Computed values

gamma′-TiCo3, (111) surface plane, slab: large | r²SCAN | H adsorption energy (r2SCAN): -0.90 eV | N adsorption energy (r2SCAN): -1.07 eV | E_ads(H) − E_ads(N) (r2SCAN): 0.18 eV
MgMoB4 (space group Immm), (011) surface, slab: large | r²SCAN | H adsorption energy (r2SCAN): -1.62 eV | N adsorption energy (r2SCAN): -1.03 eV | E_ads(H) − E_ads(N) (r2SCAN): -0.59 eV
orthorhombic MnFeGe (manganese iron germanide) (space group Pnma), (210) surface plane, slab: large | r²SCAN | H adsorption energy (r2SCAN): -0.71 eV
trigonal Ta6Au3N2 (tantalum gold nitride) (space group P-31m), (0001) surface plane | r²SCAN | H adsorption energy (r2SCAN): -0.06 eV
tetragonal intermetallic TmYBi2 (space group I41/amd), (001) surface plane | r²SCAN | H adsorption energy (r2SCAN): 0.79 eV | ΔE_CO* (r2SCAN): -0.78 eV | atomic hydrogen adsorption energy minus CO adsorption energy from the r²SCAN meta-GGA: 1.57 eV
NiPt2InSb2 (space group P63/mmc), (10-10) surface | r²SCAN | H adsorption energy (r2SCAN): -0.52 eV | S adsorption energy (r2SCAN): -0.38 eV | E_ads(H) − E_ads(S) (r2SCAN): -0.15 eV
tetragonal intermetallic ZrGa (space group I41/amd), (001) surface plane, slab: large | r²SCAN | H adsorption energy (r2SCAN): -0.51 eV | N adsorption energy (r2SCAN): -1.16 eV | E_ads(H) − E_ads(N) (r2SCAN): 0.65 eV
monoclinic intermetallic ScAg3Hg2 (space group C2/m), (11-2) surface plane, slab: large | r²SCAN | H adsorption energy (r2SCAN): -0.19 eV | ΔE_CO* (r2SCAN): -1.04 eV | atomic hydrogen adsorption energy minus CO adsorption energy from the r²SCAN meta-GGA: 0.85 eV
monoclinic Cr5Ge3 (chromium germanide) (space group Cc), (001) surface plane, slab: large | r²SCAN | H adsorption energy (r2SCAN): -0.55 eV | N adsorption energy (r2SCAN): -0.76 eV | E_ads(H) − E_ads(N) (r2SCAN): 0.21 eV
tetragonal LaRhPO (space group P4/nmm), (102) surface plane | r²SCAN | H adsorption energy (r2SCAN): -0.15 eV | S adsorption energy (r2SCAN): -1.21 eV | E_ads(H) − E_ads(S) (r2SCAN): 1.06 eV
Co19Ir5 (space group R-3m), (0001) surface, slab: large | r²SCAN | H adsorption energy (r2SCAN): -0.30 eV | S adsorption energy (r2SCAN): -1.24 eV | E_ads(H) − E_ads(S) (r2SCAN): 0.95 eV
triclinic Zn5Ga16Sn3SbAs23 (space group P1), (001) surface plane | r²SCAN | H adsorption energy (r2SCAN): -0.69 eV | O adsorption energy (r2SCAN): -0.50 eV | E_ads(H) − E_ads(O) (r2SCAN): -0.20 eV
Fe7GaAl4 (space group P-3m1), (10-14) surface | r²SCAN | H adsorption energy (r2SCAN): -0.42 eV | N adsorption energy (r2SCAN): -0.92 eV | E_ads(H) − E_ads(N) (r2SCAN): 0.51 eV
orthorhombic Pd5In2Ge (palladium indium germanide) (space group Pbam), slab: large | r²SCAN (remark: −0.47 eV on another face) | H adsorption energy (r2SCAN): -0.19 eV
orthorhombic Ti2TaC3 (titanium tantalum carbide) (space group Cmmm), (001) surface plane, slab: large | r²SCAN | H adsorption energy (r2SCAN): -0.41 eV
triclinic Fe2CoNiSb8 (iron cobalt nickel antimonide) (space group P-1), (010) surface plane, slab: large | r²SCAN | H adsorption energy (r2SCAN): 0.00 eV | O adsorption energy (r2SCAN): 0.85 eV | E_ads(H) − E_ads(O) (r2SCAN): -0.86 eV
In24GeBi22Te (space group P-4m2), (100) surface | r²SCAN | H adsorption energy (r2SCAN): 0.54 eV | Cl adsorption energy (r2SCAN): -0.80 eV | E_ads(H) − E_ads(Cl) (r2SCAN): 1.34 eV
orthorhombic HfGe (hafnium germanide) (space group Pnma), (210) surface plane, slab: large | r²SCAN | H adsorption energy (r2SCAN): -0.08 eV
monoclinic In32GeBi30Te (space group Cm), (001) surface plane | r²SCAN | H adsorption energy (r2SCAN): 0.33 eV | Cl adsorption energy (r2SCAN): -0.31 eV | E_ads(H) − E_ads(Cl) (r2SCAN): 0.64 eV
tetragonal WNi6Ge (tungsten nickel germanide) (space group P4/mmm), (001) surface plane, slab: large | r²SCAN | H adsorption energy (r2SCAN): -0.70 eV | Cl adsorption energy (r2SCAN): -1.95 eV | E_ads(H) − E_ads(Cl) (r2SCAN): 1.26 eV
trigonal intermetallic Co2NiCuAl6 (space group P3m1), slab: large | r²SCAN | H adsorption energy (r2SCAN): -0.69 eV | ΔE_CH3* (r2SCAN): 0.16 eV
tetragonal intermetallic ZrIn2 (space group I41/amd), (116) surface plane, slab: large | r²SCAN | H adsorption energy (r2SCAN): -0.61 eV | N adsorption energy (r2SCAN): -1.66 eV | E_ads(H) − E_ads(N) (r2SCAN): 1.05 eV
Pd3S8 (space group R-3), (10-11) surface, slab: large | r²SCAN | H adsorption energy (r2SCAN): -0.39 eV | ΔE_OOH* (r2SCAN): 4.17 eV | atomic hydrogen adsorption energy minus OOH adsorption energy from the r²SCAN meta-GGA: -4.56 eV
monoclinic Rh3Pt4As8P6 (space group P21/c), (100) surface plane, slab: large | r²SCAN | H adsorption energy (r2SCAN): -0.44 eV
tetragonal intermetallic Ta3Au (space group P4/nmm), (001) surface plane, slab: large | r²SCAN | H adsorption energy (r2SCAN): -0.08 eV | ΔE_CH3* (r2SCAN): 0.83 eV | atomic hydrogen adsorption energy minus CH3 adsorption energy from the r²SCAN meta-GGA: -0.91 eV
tetragonal intermetallic TaGa3 (space group I4/mmm), (112) surface plane, slab: large | r²SCAN | H adsorption energy (r2SCAN): -0.48 eV
HfRh2Pt6 (space group P-31m), (0001) surface, slab: large | r²SCAN | H adsorption energy (r2SCAN): -0.31 eV | ΔE_OH* (r2SCAN): 0.77 eV | atomic hydrogen adsorption energy minus OH adsorption energy from the r²SCAN meta-GGA: -1.08 eV
orthorhombic intermetallic Rh2PtIn3 (space group Immm), (213) surface plane, slab: large | r²SCAN | H adsorption energy (r2SCAN): -0.41 eV | S adsorption energy (r2SCAN): -1.33 eV | E_ads(H) − E_ads(S) (r2SCAN): 0.92 eV
monoclinic intermetallic Ca2HgGa (space group P21/m), (10-1) surface plane | r²SCAN | H adsorption energy (r2SCAN): -0.30 eV
tetragonal Au3GeTe4 (space group I-42m), (001) surface plane, slab: large | r²SCAN | H adsorption energy (r2SCAN): 0.35 eV | ΔE_OOH* (r2SCAN): 4.28 eV | atomic hydrogen adsorption energy minus OOH adsorption energy from the r²SCAN meta-GGA: -3.93 eV
LuScSb2 (space group I41/amd), slab: large | r²SCAN | H adsorption energy (r2SCAN): 0.85 eV | ΔE_CO* (r2SCAN): -0.78 eV | atomic hydrogen adsorption energy minus CO adsorption energy from the r²SCAN meta-GGA: 1.63 eV
HfTi3C2S3 (space group R3m), (0001) surface, slab: large | r²SCAN | H adsorption energy (r2SCAN): -0.19 eV | ΔE_OH* (r2SCAN): 0.98 eV | atomic hydrogen adsorption energy minus OH adsorption energy from the r²SCAN meta-GGA: -1.17 eV